Simulation summary

farringtonite-type cobalt phosphate in P2$_1$/c, no. 14 by HSE06 → net magnetic moment 0.0 μB per atom
(10$\bar{1}$4) rhombohedral SnSb$_3$ surface in R$\bar{3}$m, no. 166 by r²SCAN+rVV10 → work function 4.7 eV
orthorhombic LuBi$_{16}$Mg$_7$O$_{48}$ in Fmmm, no. 69 by r²SCANh → density 8.06 g/cm³, energy above competing phases 26 meV/atom
(0001) rhombohedral InSi$_6$Te$_8$ surface in R$\bar{3}$, no. 148 by r²SCAN+rVV10 → surface energy 0.2 J/m²
(101) tetragonal Ag$_{16}$Ga$_7$B$_8$AsS$_{32}$ surface in I$\bar{4}$, no. 82 by r²SCAN → surface energy 0.4 J/m²
cubic La$_2$CdSe$_4$ in Fd$\bar{3}$m, no. 227 by r²SCAN+rVV10 → formation energy -1.8 eV per atom
trigonal CsNb$_6$S$_8$ in P$\bar{3}$, no. 147 by r²SCAN → density 5.55 g/cm³, energy above competing phases -58 meV/atom, cohesive energy 5.55 eV/atom, states at Fermi level 0.14 per eV per atom
tetragonal cadmium diphosphide, Ga$_{P}$ by r²SCAN, against HSE06's band edges → defect's donor level, below the conduction-band bottom 1.68 eV, defect's acceptor level, above the valence-band top 1.21 eV, defect's deepest level, from the nearer band edge 0.93 eV
SrIn in Fdd2 by r²SCAN → density 4.89 g/cm³, energy above competing phases -29 meV/atom, cohesive energy 2.66 eV/atom, states at Fermi level 0.17 per eV per atom
orthorhombic Ca$_2$Cu$_3$ in Cmcm, no. 63 by r²SCAN → bulk modulus 48 GPa
(221) cubic Li$_2$BaSrH$_6$ surface in Fm$\bar{3}$m, no. 225 by r²SCAN → surface energy 0.7 J/m²
tetragonal Sr$_2$CdZnS$_4$ in I$\bar{4}$2m, no. 121 by r²SCAN, without spin-orbit coupling, over all directions → mean electron effective mass 0.27 electron masses
tetragonal FeNi$_7$ in P4/mmm, no. 123 by r²SCAN → shear modulus 104 GPa, Young's modulus 269 GPa
tetragonal Cu$_3$SiSe$_4$ in I$\bar{4}$2m, no. 121 by r²SCAN → bulk modulus 75 GPa
tetragonal La$_2$YTe$_4$ in I$\bar{4}$2d, no. 122 by r²SCAN+rVV10 → formation energy -1.8 eV per atom
tetragonal zinc diarsenide in P4$_3$2$_1$2, no. 96 by r²SCAN → net magnetic moment 0.0 μB per atom
(001) orthorhombic CaY$_2$O$_4$ surface in Pnma, no. 62 by the study of adsorption in HSE06+D4 (starting from r²SCAN's structures) → adsorption energy of F by HSE06+D4 0.561 eV
murdochite-type Ni$_6$MnO$_8$ by r²SCAN+U+rVV10 → density 6.20 g/cm³, energy above competing phases 7 meV/atom
(001) monoclinic Ag$_2$CdSiTeS$_3$ surface in Cm, no. 8 by r²SCAN → surface energy 0.3 J/m²
orthorhombic strontium aluminate in Pnma, no. 62 by the study of doping limits (r²SCAN, against HSE06's band edges) → n-type doping limit below the conduction-band bottom 1.98 eV, p-type doping limit above the valence-band top 1.40 eV
HfTiN2 in P4/mmm, dilute Si solute by r²SCAN → heat of solution of Si on N's site 2.78 eV, heat of solution of Si on N's site at saturation 3.58 eV, change of volume by one atom of Si on N's site 12.5 Å³
triclinic SrAgHf$_7$O$_{16}$ in P1, no. 1 by r²SCAN → formation energy -3.4 eV per atom
Tl7CuSn8P8S32 in P1 by HSEsol → formation energy -0.4 eV per atom
BeHfTe in P4/nmm by r²SCAN → largest atomic moment 0.31 μB, magnetisation 0.00 T, size of the spin polarisation at Fermi level 0.00 %, lead of parallel spins over the best other order -5 meV per magnetic atom
(010) monoclinic Mg$_6$AgGa$_3$ surface in P2$_1$/m, no. 11 by r²SCAN (remark: on (010), next to Ga and Mg) → energy of H2's fragments side by side in r2SCAN -0.15 eV
triclinic Y$_6$Bi$_{17}$TcO$_{36}$ in P1, no. 1 by r²SCAN → density 7.63 g/cm³, cohesive energy 4.73 eV/atom
triclinic Ni$_7$PdSi$_8$ in P$\bar{1}$, no. 2 by GGA-PBEsol → density 6.32 g/cm³, energy above competing phases 13 meV/atom, states at Fermi level 0.27 per eV per atom
monoclinic tungsten trioxide in P2$_1$/c, no. 14, Li$_{i}$ by a hydrogen-like model (on r²SCAN's band mass) (remark: a hydrogen-like estimate) → defect's donor level, below the conduction-band bottom 0.02 eV, defect's deepest level, from the nearer band edge 0.02 eV
cubic magnesium telluride in F$\bar{4}$3m, no. 216 by derived from a search for surface states (r²SCAN) → share of the crystal's semilocal gap that the face keeps 100 %
rhombohedral LiMnI$_3$ in R$\bar{3}$, no. 148 by r²SCAN+U → density 4.59 g/cm³, energy above competing phases 40 meV/atom
ScSe2S in Cmcm by optB86b-vdW → volume 20 Å³ per atom
cubic HfAu$_2$Zn in Fm$\bar{3}$m, no. 225 by r²SCAN → density 15.22 g/cm³, energy above competing phases 6 meV/atom, cohesive energy 4.13 eV/atom, states at Fermi level 0.38 per eV per atom